DFT results

According to HSE06//r²SCAN+rVV10, GaN(10-10), with one F on each top Ga and one H on each top N, after adsorbing 4.1 HF per nm² (0.99 nm² cell) (remark: a rebuilt layer, which a real surface needn't reach) has a highest occupied energy level in the top half of the slab with respect to vacuum of -8.52 eV and a LUMO level of the upper half of the slab relative to vacuum of -4.93 eV.
At the r²SCAN+rVV10 level, initially bare monoclinic WO3(001), after adsorbing 3.7 HBr per nm² (1.08 nm² cell) shows a highest occupied energy level in the top half of the slab with respect to vacuum of -7.69 eV and a LUMO level of the upper half of the slab relative to vacuum of -6.62 eV.
According to r²SCAN+rVV10, Ge(111) with one H bonded to every outermost Ge atom (1.25 nm² cell) has a highest occupied energy level in the top half of the slab with respect to vacuum of -4.54 eV and a LUMO level of the upper half of the slab relative to vacuum of -3.73 eV.
At the HSE06//r²SCAN+rVV10 level, the HBr/α-MoO$_{3}$(010) adsorption system (7.0 molecules nm⁻², initially clean surface) (1.29 nm² cell) (remark: a rebuilt layer, which a real surface needn't reach; the slab may be too thin) shows a highest occupied energy level in the top half of the slab with respect to vacuum of -7.83 eV and a LUMO level of the upper half of the slab relative to vacuum of -5.90 eV.
According to HSE06//r²SCAN+rVV10, α-quartz SiO2(10-10) with 7.6 vicinal silanols per nm², after replacing 0.8 OH per nm² by F (1.31 nm² cell) has a highest occupied energy level in the top half of the slab with respect to vacuum of -9.34 eV and a LUMO level of the upper half of the slab relative to vacuum of -1.48 eV.
At the HSE06//r²SCAN+rVV10 level, the clean (001) surface of anatase TiO$_{2}$ with 5.5 O nm⁻² exchanged for Cl at a ratio of 2 Cl per O (1.28 nm² cell) (remark: a rebuilt layer, which a real surface needn't reach; the starting surface has a lower form) shows a highest occupied energy level in the top half of the slab with respect to vacuum of -8.34 eV and a LUMO level of the upper half of the slab relative to vacuum of -5.58 eV.
According to r²SCAN+rVV10, initially bare α-Al2O3(1-102), after replacing 0.8 O per nm² by S (1.22 nm² cell) has a highest occupied energy level in the top half of the slab with respect to vacuum of -5.92 eV and a LUMO level of the upper half of the slab relative to vacuum of -1.94 eV.
At the r²SCAN+rVV10 level, diamond(100)-(2×1), with one H on each dimer atom, after replacing 1.0 H per nm² by F (1.01 nm² cell) (remark: this method missed its lab check on level shifts) shows a highest occupied energy level in the top half of the slab with respect to vacuum of -4.68 eV and a LUMO level of the upper half of the slab relative to vacuum of -0.46 eV.
At the HSE06//r²SCAN+rVV10 level, initially bare rutile GeO2(110), after replacing 3.7 O per nm² by S (1.07 nm² cell) (remark: a rebuilt layer, which a real surface needn't reach; sensitive to the slab's thickness) shows a highest occupied energy level in the top half of the slab with respect to vacuum of -7.61 eV and a LUMO level of the upper half of the slab relative to vacuum of -4.83 eV.
According to HSE06//r²SCAN+rVV10, bare tetragonal SrTiO3(001), SrO-ended (1.21 nm² cell) has a highest occupied energy level in the top half of the slab with respect to vacuum of -4.77 eV and a LUMO level of the upper half of the slab relative to vacuum of -1.25 eV.
According to r²SCAN+rVV10, I-adsorbed Si(100) (θ = 5.1 I/nm², clean starting surface: p(2×2), buckled dimers) (1.18 nm² cell) (remark: this method missed its lab check on level shifts) has a highest occupied energy level in the top half of the slab with respect to vacuum of -5.56 eV and a LUMO level of the upper half of the slab relative to vacuum of -4.56 eV.
According to HSE06//r²SCAN+rVV10, a rearranged form of fluorinated hexagonal La2O3(0001), with F, after adsorbing 3.3 HF per nm² (1.20 nm² cell) (remark: a rebuilt layer, which a real surface needn't reach) has a highest occupied energy level in the top half of the slab with respect to vacuum of -6.61 eV and a LUMO level of the upper half of the slab relative to vacuum of -0.92 eV.
At the HSE06//r²SCAN+rVV10 level, H/β-Si$_{3}$N$_{4}$(10$\bar{1}$0) (9.1 adatoms per nm² on the initially bare surface) (1.32 nm² cell) (remark: a rebuilt layer, which a real surface needn't reach) shows a highest occupied energy level in the top half of the slab with respect to vacuum of -6.06 eV and a LUMO level of the upper half of the slab relative to vacuum of -0.69 eV.
At the HSE06//r²SCAN+rVV10 level, a rearranged form of fluorinated monoclinic HfO2(-111), with F, after adsorbing 3.1 HF per nm² (1.31 nm² cell) (remark: a rebuilt layer, which a real surface needn't reach) shows a highest occupied energy level in the top half of the slab with respect to vacuum of -10.01 eV and a LUMO level of the upper half of the slab relative to vacuum of -3.19 eV.
At the HSE06//r²SCAN+rVV10 level, Br-substituted bixbyite Y$_{2}$O$_{3}$(111) (initially bare, 4.6 O nm⁻² replaced, 2 Br for each) (1.94 nm² cell) (remark: a rebuilt layer, which a real surface needn't reach) shows a highest occupied energy level in the top half of the slab with respect to vacuum of -7.81 eV and a LUMO level of the upper half of the slab relative to vacuum of -3.08 eV.
At the r²SCAN+rVV10 level, a rearranged form of bare monoclinic ZrO2(001), after adsorbing 5.6 HBr per nm² (1.07 nm² cell) (remark: a rebuilt layer, which a real surface needn't reach) shows a highest occupied energy level in the top half of the slab with respect to vacuum of -7.20 eV and a LUMO level of the upper half of the slab relative to vacuum of -3.87 eV.